First-principles data

compound & symmetry & method & remark & mixing enthalpy with respect to C2/c MgGeO3 and C2/c ZnGeO3 [meV atom⁻¹] \\
\hline
Mg3ZnGe4O12 & C2 & rMS-RPBEl & doubtful: it includes the strain energy of another functional's geometry & 1.035 \\
MgZnGe2O6 & C2/c & DFT-HSE06 & doubtful: it includes the strain energy of another functional's geometry & -3.619 \\